Calculated properties

According to DFT (r2SCAN), a Zn atom (neighbours O at 1.92, 1.99, 2.02 and 2.04 Å; H at 1.74 Å; nearest metal Zn at 2.82 Å; 1.74 Å from the defect) at interstitial H (charge 0; as H on metal; nearest metals Zn at 1.7 Å, Zn at 1.8 Å, Zn at 1.9 Å, Zn at 2.8 Å and Zn at 3.5 Å) in amorphous Ga-Zn oxide (Ga:Zn = 1:2) (remark: a learned potential made the glass; the structure isn't a minimum in HSE06; the isotropic part lacks core polarization; this form is never the stable one in HSE06) has an A_iso(⁶⁷Zn) of -31.4 MHz, a principal ⁶⁷Zn HFCC (smallest in magnitude) of -23.2 MHz, a principal ⁶⁷Zn HFCC (middle in magnitude) of -27.1 MHz and a largest-magnitude principal component of the zinc-67 hyperfine interaction of -44.0 MHz.
According to ωB97M-V/SMD//B3LYP-D4 with 12 explicit outer waters, [In(C3H4N2)(H2O)5]^3+ + C3H4N2 <=> [In(C3H4N2)2(H2O)4]^3+ + H2O (aqueous) (ligand, in any protonation state: pyrazole) (remark: this method missed its lab check; the method's mean absolute error on like measurements is 1.8 log units) has a log10 of the complex formation constant at 25 °C of 2.4 and a standard-state reaction Gibbs free energy (25 °C) of -13.5 kJ mol⁻¹.